First-principles data

Task: estimate the r2SCAN result for NbV2Fe3Ir3Ni3 [P-1] (remark: doubtful).
Answer: formation energy -0.32 eV/atom

Task: estimate the PET-MAD-S 1.6 (machine-learned potential) result for SrGa2Bi [P4/mmm].
Answer: formation energy -0.34 eV/atom

Q: What does HSE06 give for NbVRe2 [Fm-3m]?
A: The formation energy is -0.43 eV/atom.

Q: What does SG4 give for tetragonal LaHfIr₂ intermetallic [No. 123]?
A: The formation energy is -0.72 eV/atom.

Q: What does HSE06 give for tetragonal ScAgSn₂ intermetallic [No. 123] (remark: doubtful: it includes the strain energy of another functional's geometry)?
A: The formation energy is -0.36 eV/atom.

Q: What does vdW-DF-C09 give for orthorhombic Sc₄Zn₃CdSn₄ intermetallic [No. 44] (remark: doubtful: it includes the strain energy of another functional's geometry)?
A: The formation energy is -0.43 eV/atom.

Task: estimate the PBEsol result for rhombohedral potassium tantalum oxide K₇TaO₆ [No. 146].
Answer: formation energy -1.66 eV/atom

Task: estimate the HSE06 result for La2InNiB2N2 [P-4m2].
Answer: formation energy -0.81 eV/atom

Q: What does MACE-MPA-0 (machine-learned potential) give for monoclinic thallium copper oxide TlCu₃O₂ [No. 3]?
A: The formation energy is -0.51 eV/atom.

Q: What does MS1 give for orthorhombic niobium palladium silicide Nb₂PdSi₂ [No. 71]?
A: The formation energy is -0.64 eV/atom.

Q: What does r2SCAN+D3(BJ) give for rhombohedral BaB₂GeO₆ [No. 148]?
A: The formation energy is -2.60 eV/atom.

Task: estimate the r2SCAN+D3(BJ) result for trigonal TeAsBr [No. 156].
Answer: formation energy -0.34 eV/atom

Task: estimate the LDA result for trigonal TaWS₂Te₂ [No. 156] (remark: doubtful: it includes the strain energy of another functional's geometry).
Answer: formation energy -0.61 eV/atom

Q: What does TPSS give for tetragonal ZrIn₂Al intermetallic [No. 139]?
A: The formation energy is -0.31 eV/atom.

Q: What does HSE06 give for tetragonal Au₅In intermetallic [No. 123]?
A: The formation energy is -0.05 eV/atom.

Task: estimate the r2SCAN result for tetragonal Al₄C₂SSe [No. 82].
Answer: formation energy -0.67 eV/atom

Task: estimate the HSE06 result for tetragonal hafnium antimonide HfSb₂ [No. 129] (remark: doubtful: it includes the strain energy of another functional's geometry).
Answer: formation energy -0.45 eV/atom

Q: What does r2SCAN+rVV10 give for monoclinic MgThI₄Br₂ [No. 12] (remark: doubtful: it includes the strain energy of another functional's geometry)?
A: The formation energy is -1.73 eV/atom.

Q: What does r2SCAN+rVV10 give for rhombohedral calcium yttrium tin oxide CaY₂SnO₆ [No. 146]?
A: The formation energy is -3.20 eV/atom.

Q: What does PBEsol give for rhombohedral molybdenum tungsten oxide MoWO₃ [No. 161]?
A: The formation energy is -1.73 eV/atom.

Task: estimate the PET-OMAD-S+D3(BJ) (machine-learned potential) result for Mo3S2SeTe3 [Cm].
Answer: formation energy -0.59 eV/atom

Task: estimate the HSE06 result for orthorhombic Mg₄Sc₄ZnNi intermetallic [No. 65].
Answer: formation energy -0.20 eV/atom

Task: estimate the PBEsol result for rhombohedral LaLiAuAg intermetallic [No. 160].
Answer: formation energy -0.35 eV/atom

Experimentally, TiB2 (P6/mmm) has a formation enthalpy of -76.6 kcal/mol, or -1.11 eV/atom (298 K, recommended from two calorimetric studies).
Task: estimate the LAK result for tetragonal titanium boride TiB₂ [No. 141].
Answer: formation energy -1.06 eV/atom

Task: estimate the PET-MAD-S 1.6 (machine-learned potential) result for hexagonal magnesium vanadium indium nitride MgV₄InN₂ [No. 187].
Answer: formation energy -0.68 eV/atom

Task: estimate the r2SCAN result for Mg2TeF2 [I4/mmm].
Answer: formation energy -2.47 eV/atom

Q: What does WC give for Ga3AlAs2Bi2 [Cmm2] (remark: doubtful: it includes the strain energy of another functional's geometry)?
A: The formation energy is -0.09 eV/atom.

Q: What does MS1 give for orthorhombic V₂Pt intermetallic [No. 69] (remark: doubtful: it includes the strain energy of another functional's geometry)?
A: The formation energy is -0.46 eV/atom.

Q: What does r2SCAN give for rhombohedral TlGaPAs [No. 160]?
A: The formation energy is -0.13 eV/atom.

Task: estimate the PET-MAD-S 1.6+D3(BJ) (machine-learned potential) result for rhombohedral Sn₃GeSi₆ [No. 160].
Answer: formation energy 0.14 eV/atom

Task: estimate the WC result for trigonal cesium silver rhodium hydride Cs₂AgRhH₆ [No. 164].
Answer: formation energy -0.38 eV/atom

Task: estimate the PBEsol result for Mg4RhCd [P4/mmm].
Answer: formation energy -0.21 eV/atom